Calculated properties

SbTeCl in C2/m / GW (G0W0 from r²SCAN) / computed VBM–CBM gap: 1.0 eV
ZrSc7As4 in I-42m, No. 121 / GGA-PBEsol / D(E) averaged from about 0.4 eV below to about 0.4 eV above EF: 0.776 states/eV per atom / shear modulus (VRH average): 60.04 GPa / modulus of elasticity (Hill average): 148.8 GPa / second-order elastic constant C11: 173.8 GPa / second-order elastic constant C12: 41.53 GPa / second-order elastic constant C13: 53.28 GPa
GaAl6N4As3 in R3m, No. 160 / HSE / computed VBM–CBM gap: 0.0 eV
La2CrMoO8 in C2, No. 5, +2% [001] uniaxial strain / PBEsol0 / computed VBM–CBM gap: 2.6 eV